When Br at the O position in rhombohedral perovskite lanthanum aluminium oxide (best-case growth conditions for incorporation, μ_Br = -2.8 eV and μ_O = -5.45 eV with the elemental standard states as zero) is calculated with r²SCAN with HSE06 band edges + a hydrogenic model with r²SCAN's band mass (remark: not converged with the cell's size; not checked against measurements), the formation energy at the VBM for charge state 0 is 6.84 eV. We ran LAK on r²SCAN geometries on a Ga atom (bonded to 4 O; 2.87 Å from the defect) at an O vacancy (charge 0; the missing O was bonded to 3 Ga; nearest metals Ga at 1.5 Å, Ga at 1.8 Å, Ga at 2.4 Å, Ga at 2.9 Å and In at 3.6 Å) in a-InGaO (In:Ga = 1:5) (remark: such values missed their lab check; a learned potential made the glass) and found that its nuclear quadrupole coupling constant C_Q of ⁷¹Ga is 13.6 MHz. When the vacancy-H pair (v_Hf–H_i) in monoclinic hafnium(IV) oxide (P2_1/c) (spin-polarized, total moment 1 μB at charge state 0 and 0 μB at charge state -1) is calculated with DFT (r2SCAN) (remark: from an extrapolated curve; such values missed their lab check), the relaxation energy in charge state 0, from the equilibrium geometry of charge state -1 is 1.26 eV and the Huang–Rhys factor for lattice relaxation after the charge-state change -1 → 0, evaluated in charge state 0 is 47. We ran r²SCAN+rVV10 on the ZrSSe-on-ZrSe2 bilayer, AbC AbC stacked, with the ZrSSe layer ordered Se-Zr-S upward (stacking listed bottom to top, anions in uppercase, layers strained to a common in-plane lattice constant) (remark: not checked against measurements) and found that its interlayer separation measured between the facing planes of atoms is 3.078 Å, its potential step (top vacuum minus bottom vacuum) is 82.2 mV, its interlayer shear frequency ω_S in the rigid-layer model is 18.1 1/cm, its layer-breathing mode (LBM) frequency for rigid layers is 33.6 1/cm and its 2D electron density lost by the bottom layer to the top layer is 0.19 ×10¹² cm⁻². We ran DFT (r2SCAN) on the Si-O pair (Si_C–O_i) in 4H-carborundum (at a hexagonal (h) C lattice site, total spin moment 0 μB in the +2 charge state and 1 μB in the +1 charge state, a metastable rather than ground state in the +1 charge state) (remark: one charge is never the lowest (negative U); this method missed its lab check) and found that its double donor level (+2/+1) above E_v is 1.23 eV and its double donor level (+2/+1) below E_c is 1.37 eV. When a Si dangling bond (backed by three O) with added NH2 near the interface of SiO2 on Si(110) (z = 4.3 Å into amorphous SiO2, with z = 0 at interface 2) is calculated with HISS (remark: one site in one model; shallow levels aren't counted; a lower structure may be missing), the stable defect charge state q from VBM to CBM of Si is 0.00 e. We ran r²SCAN with HSE06 band edges on the Co interstitial in magnesium aluminium oxide spinel (growth conditions chosen to minimise the dopant's formation energy, Co chemical potential 0 eV referenced to the element) (remark: a lower state may be missing; the defect may not keep this charge in a larger cell; an unsure finite-size correction; not checked against measurements) and found that its formation energy at the VBM for charge state +5 is -3.66 eV. We ran transition-state theory with Eckart tunneling on PW6B95-D3(BJ)//ωB97X-D3(BJ) on the exchange reaction WO(CH3)3Cl(g) + Al(CH3)3(g) → WO(CH3)4(g) + Al(CH3)2Cl(g) (remark: not checked against measurements; overstated, as the saddle lies below the reactants) and found that its log10 k_HPL at 100 °C (k in cm³/molecule/s) is -11.2, its log10 k_HPL at 200 °C (k in cm³/molecule/s) is -12.3, its log10 k_HPL at 300 °C (k in cm³/molecule/s) is -13.0 and its log10 k_HPL at 400 °C (k in cm³/molecule/s) is -13.5.